First-principles data

We ran HSE06 on CuSr (space group Cmcm) and found that its DOS within ~0.2 eV of EF is 0.463 states/eV per atom and its average band velocity magnitude at EF is 5.931 10⁵ m/s. When CdAg2GeS2Te2 (space group Fmm2) is calculated with optB88-vdW, the DOS within ~0.2 eV of EF is 0.079 states/eV per atom. When TiNb2Cr (space group P4/mmm) is calculated with MS0, the DOS within ~0.2 eV of EF is 1.184 states/eV per atom and the average band velocity magnitude at EF is 3.837 10⁵ m/s. We ran AM05 on full-Heusler AlRu2Ti and found that its DOS within ~0.2 eV of EF is 0.908 states/eV per atom and its average band velocity magnitude at EF is 3.431 10⁵ m/s. When ScRhAg2 (space group I4/mmm) is calculated with LDA, the DOS within ~0.2 eV of EF is 0.355 states/eV per atom and the average band velocity magnitude at EF is 4.812 10⁵ m/s. We ran r²SCAN+SOC on InPd6Zr (space group P4/mmm) and found that its DOS within ~0.2 eV of EF is 0.289 states/eV per atom. We ran r2SCAN on NbHf2Si (space group P4/mmm) (on the lattice of Hf2NbGa) and found that its DOS within ~0.2 eV of EF is 0.743 states/eV per atom, its average band velocity magnitude at EF is 3.557 10⁵ m/s, its Drude ħω_p (rms average over x, y and z) is 4.090 eV, its ab-plane unscreened plasma frequency is 4.406 eV, its unscreened plasma frequency along c is 3.371 eV and its bulk resistivity × MFP, directional mean is 11.94 10⁻¹⁶ Ω m². We ran PBEsol on V2IrC (space group R3m) and found that its DOS within ~0.2 eV of EF is 0.584 states/eV per atom and its average band velocity magnitude at EF is 3.083 10⁵ m/s. We ran PBEsol on AuPd5 (space group P4/mmm) (remark: doubtful) and found that its DOS within ~0.2 eV of EF is 1.731 states/eV per atom. When Al4Zn2Lu2SiGe (space group Amm2) is calculated with HISS, the DOS within ~0.2 eV of EF is 0.412 states/eV per atom. We ran PBEsol on Zr2CO (space group R-3m) (on the lattice of Zr2CN) and found that its DOS within ~0.2 eV of EF is 0.295 states/eV per atom and its average band velocity magnitude at EF is 7.015 10⁵ m/s. When InZn2Y3 (space group P4/mmm) is calculated with r²SCAN+SOC, the DOS within ~0.2 eV of EF is 0.724 states/eV per atom.